Formula & Symmetry & Functional & DOS within ~0.2 eV of E$_{F}$ [states/eV per atom] \\
\hline
La$_{2}$Ni$_{2}$I & P$\bar{6}$m2 & BLYP & 0.901 \\
hexagonal Ti$_{3}$Sn & - & DFT (PBE) & 1.023 \\